Simulation summary

Task: estimate the WC result for IrPt2PdSi4 (Pm) (+1% biaxial strain in the (010) plane).
Answer: density of states N(E) averaged over approximately EF ± 0.2 eV 0.233 states/eV per atom

Task: estimate the r²SCAN result for SrCd5Bi4 (P-3m1).
Answer: density of states N(E) averaged over approximately EF ± 0.2 eV 0.231 states/eV per atom

Q: What does r²SCAN+SOC give for ZrSi2 (P6222)?
A: The density of states N(E) averaged over approximately EF ± 0.2 eV is 0.387 states/eV per atom.

Task: estimate the r²SCAN+D3(BJ) result for KOsOCl4 (C2/m).
Answer: density of states N(E) averaged over approximately EF ± 0.2 eV 0.541 states/eV per atom and spin polarization P close to the Fermi level -69.18 %

Task: estimate the HSE result for YPd4Cu2Si (R-3m) (+1.5% biaxial strain in the (0001) plane).
Answer: density of states N(E) averaged over approximately EF ± 0.2 eV 0.375 states/eV per atom, total energy per atom referenced to zero strain 4.566 meV/atom and direction-averaged in-plane stress σip (positive for tension) 3.164 GPa

Task: estimate the GGA-PBEsol result for Sn3CdS4 (Pm-3m) (-1.6% biaxial strain in the (001) plane).
Answer: density of states N(E) averaged over approximately EF ± 0.2 eV 0.161 states/eV per atom, total energy per atom referenced to zero strain 6.972 meV/atom and direction-averaged in-plane stress σip (positive for tension) -2.793 GPa

Q: What does PBEsol+SOC give for CrNiAl2 (P4/mmm)?
A: The density of states N(E) averaged over approximately EF ± 0.2 eV is 0.570 states/eV per atom, the largest on-site spin moment is 2.058 μ_B and the magnitude of the largest atomic orbital magnetic moment is 0.002 μ_B.

Task: estimate the GGA-PBEsol result for ZnPbH6 (R-3m).
Answer: density of states N(E) averaged over approximately EF ± 0.2 eV 0.154 states/eV per atom

Task: estimate the LDA result for Pt4Cu3Al (I4/mmm).
Answer: density of states N(E) averaged over approximately EF ± 0.2 eV 0.385 states/eV per atom

Task: estimate the revTPSS result for RuRh2Ga3 (P4/mmm).
Answer: density of states N(E) averaged over approximately EF ± 0.2 eV 0.298 states/eV per atom

Task: estimate the N12 result for Zr2VAg (P4/mmm).
Answer: density of states N(E) averaged over approximately EF ± 0.2 eV 1.153 states/eV per atom and average band velocity magnitude at EF 2.737 10⁵ m/s

Task: estimate the HSE result for HfPdRuGa (F-43m) (on the lattice of HfPdNiGa).
Answer: density of states N(E) averaged over approximately EF ± 0.2 eV 0.541 states/eV per atom, average band velocity magnitude at EF 5.158 10⁵ m/s, single-crystal elastic constant C11 161.8 GPa, single-crystal elastic constant C12 252.8 GPa and single-crystal elastic constant C44 95.27 GPa

Q: What does HSE give for Ni5PdSi3 (Amm2)?
A: The density of states N(E) averaged over approximately EF ± 0.2 eV is 0.222 states/eV per atom.

Q: What does GGA-PBEsol give for MgYCu2 (Fm-3m)?
A: The density of states N(E) averaged over approximately EF ± 0.2 eV is 0.793 states/eV per atom, the average band velocity magnitude at EF is 4.482 10⁵ m/s, the isotropic shear modulus μ (Hill approximation) is 24.97 GPa, the Young's modulus (Voigt–Reuss–Hill average) is 67.68 GPa, the single-crystal elastic constant C11 is 110.5 GPa and the single-crystal elastic constant C12 is 61.54 GPa.

Task: estimate the mBEEF result for YScZn6 (P4/mmm).
Answer: density of states N(E) averaged over approximately EF ± 0.2 eV 0.746 states/eV per atom

Task: estimate the LDA (VWN) result for FeCoSn (P63/mmc).
Answer: density of states N(E) averaged over approximately EF ± 0.2 eV 1.306 states/eV per atom, spin polarization P close to the Fermi level -57.07 % and largest on-site spin moment 2.411 μ_B

Task: estimate the AM05 result for TiRh7 (Fm-3m) (+2% biaxial strain in the (110) plane) (remark: doubtful: the k-mesh, or the interpolation on it, may be too coarse).
Answer: density of states N(E) averaged over approximately EF ± 0.2 eV 0.913 states/eV per atom

Q: What does GGA-PBEsol give for dititanium carbide (Ti2C) (P-3m1)?
A: The density of states N(E) averaged over approximately EF ± 0.2 eV is 0.757 states/eV per atom and the average band velocity magnitude at EF is 2.466 10⁵ m/s.

Q: What does r²SCAN give for IrCo2Ni2 (C2/m)?
A: The density of states N(E) averaged over approximately EF ± 0.2 eV is 0.983 states/eV per atom, the spin polarization P close to the Fermi level is -53.22 % and the largest on-site spin moment is 1.964 μ_B.

Q: What does GGA-PBEsol give for ordered InP0.4Sb0.6 (Immm)?
A: The density of states N(E) averaged over approximately EF ± 0.2 eV is 0.515 states/eV per atom.

Q: What does MS2 give for Mg2Y3Al (P-3m1)?
A: The density of states N(E) averaged over approximately EF ± 0.2 eV is 0.827 states/eV per atom.

Q: What does r²SCAN give for Ti3Ir2NiGa2Al (Amm2)?
A: The density of states N(E) averaged over approximately EF ± 0.2 eV is 0.210 states/eV per atom.

Task: estimate the LDA result for TlPdF3 (Pm-3m).
Answer: density of states N(E) averaged over approximately EF ± 0.2 eV 0.292 states/eV per atom

Q: What does r²SCAN give for LaCdPb (P63mc)?
A: The density of states N(E) averaged over approximately EF ± 0.2 eV is 0.634 states/eV per atom.